Computed values

With rev-vdW-DF2, we obtain for CH4 adsorbed on Al-terminated Al3Ta(110) precovered with 8.6 CH3 per nm² (1.4 nm² cell) (remark: the layer has a lower arrangement that the search missed) a length of the C–H bond in the adsorbed state of 1.10 Å.